a-Ir36Ta54N10, prepared by the melt-quenching technique by PBEsol (remark: not fully relaxed; a learned potential made the glass) -> typical distance from N to the nearest atom of the same element 2.92 Å, typical nearest-neighbor distance dNN from N sites to Ir atoms 3.23 Å, typical nearest-neighbor distance dNN from N sites to Ta atoms 2.07 Å, typical distance from Ir to the nearest atom of the same element 2.69 Å, typical nearest-neighbor distance dNN from Ir sites to Ta atoms 2.57 Å, typical distance from Ta to the nearest atom of the same element 2.83 Å
a-Ta45Ti30N25, prepared by the melt-quenching technique by PBEsol (remark: a learned potential made the glass) -> typical distance from N to the nearest atom of the same element 2.86 Å, typical nearest-neighbor distance dNN from N sites to Ti atoms 2.03 Å, typical nearest-neighbor distance dNN from N sites to Ta atoms 2.08 Å, typical distance from Ti to the nearest atom of the same element 2.77 Å, typical nearest-neighbor distance dNN from Ti sites to Ta atoms 2.77 Å, typical distance from Ta to the nearest atom of the same element 2.77 Å
a-Ir72Ta18N10, prepared by the melt-quenching technique by PBEsol (remark: a learned potential made the glass) -> typical distance from N to the nearest atom of the same element 2.82 Å, typical nearest-neighbor distance dNN from N sites to Ta atoms 2.03 Å, typical nearest-neighbor distance dNN from N sites to Ir atoms 2.04 Å, typical distance from Ta to the nearest atom of the same element 3.22 Å, typical nearest-neighbor distance dNN from Ta sites to Ir atoms 2.63 Å, typical distance from Ir to the nearest atom of the same element 2.57 Å
amorphous Ta54Si36N10, melt-quenched by PBEsol (remark: a learned potential made the glass) -> typical distance from N to the nearest atom of the same element 3.16 Å, typical nearest-neighbor distance dNN from N sites to Si atoms 2.98 Å, typical nearest-neighbor distance dNN from N sites to Ta atoms 2.06 Å, typical distance from Si to the nearest atom of the same element 2.50 Å, typical nearest-neighbor distance dNN from Si sites to Ta atoms 2.56 Å, typical distance from Ta to the nearest atom of the same element 2.82 Å
a-Mo48N12O40, prepared by the melt-quenching technique by PBEsol (remark: a learned potential made the glass) -> typical distance from N to the nearest atom of the same element 3.02 Å, typical nearest-neighbor distance dNN from N sites to O atoms 2.63 Å, typical nearest-neighbor distance dNN from N sites to Mo atoms 1.99 Å, typical distance from O to the nearest atom of the same element 2.55 Å, typical nearest-neighbor distance dNN from O sites to Mo atoms 2.01 Å, typical distance from Mo to the nearest atom of the same element 2.58 Å